Co1 O14 S2 Te2 Y2 (P-1, No. 2) by r2SCAN+U => hole mass (at 5° from a) 6.5 m_e, hole mass (at 28° from the normal to the ac plane) 15 m_e
Cs2 Cu2 S1 Se1 (Amm2, No. 38) by r2SCAN+rVV10 => electron density of states mass 0.53 m_e, effective density of conduction states at 300 K 9.6e+18 per cm³, distance to the next conduction band 0.29 eV, hole mass 0.69 m_e, hole density of states mass 2.4 m_e, effective density of valence states at 300 K 9.6e+19 per cm³
intermetallic Ba3Ag2Ga4 (C2/m, No. 12) by DFT (r2SCAN) => formation energy -0.42 eV per atom
ordered Ta2.5Nb2.5W (C2/m, No. 12) by DFT (r2SCAN) => absorption of a small sphere in water (400 to 700 nm) 13 μm²/μm³, absorption of a small sphere in water (700 to 1350 nm) 5.0 μm²/μm³